Computed values

zinc-blende AlAs in F-43m, (110) surface, 10.1 Å film by DFT-LDA => EA 4.81 eV; vs experiment: AlAs (F-43m): electron affinity = 3.5 eV (300 K)
YTaO₄ in P2₁, monoclinic, (001) surface, 15.9 Å thick film by DFT (PBEsol) => EA 1.03 eV
Al₈Te₄SeS₃, 2D sheet by optB86b-vdW (remark: doubtful) => EA 3.94 eV
B₂CS, 2D sheet by DFT (PBEsol) (remark: doubtful) => EA 3.61 eV
GeSi₂N₄ in P2₁/m, monoclinic, (010) surface, 7.4 Å thick film by PBE+D3(BJ) => EA 4.81 eV
β-Y₂Si₂O₇, (110) surface, 5.4 Å thick film by DFT (PBE) => EA 2.41 eV
CsNbF6 in R-3, (11-20) surface, 12.0 Å film by DFT (PBEsol) => EA 4.02 eV
SiC in P-6m2, hexagonal, (11-20) surface, 6.2 Å thick film by DFT (PBE) => EA 4.36 eV; vs experiment: SiC (4H, P63mc): electron affinity = 3.55 eV
chalcopyrite BeSiN2 in I-42d, (110) surface, 5.8 Å film by rSCAN => EA 3.14 eV
SnSi5 in Imm2, (010) surface, 17.8 Å film, hydrogen-capped by HSE06@PBE => EA 3.47 eV
LaSbO₄ in Pbcn, orthorhombic, (100) surface, 8.1 Å thick film by PBE+D3 => EA 4.31 eV
Ba3SrBi2 in Immm, (100) surface, 10.6 Å film by DFT (PBEsol) => EA 1.24 eV
Li₄NH in I4₁/a, tetragonal, (001) surface, 12.3 Å thick film by r2SCAN meta-GGA => EA 1.22 eV
wurtzite CdSe in P6₃mc, hexagonal, (10-10) surface, 3.8 Å thick film by DFT (PBE) => EA 3.93 eV; vs experiment: CdSe (hexagonal, P63mc): electron affinity = 4.95 eV
ε-GaTe in P-6m2, sheet, 3 layers by DFT-LDA => EA 4.28 eV
Zn4Pb3GeO8, sheet by AM05 (remark: doubtful) => EA 1.63 eV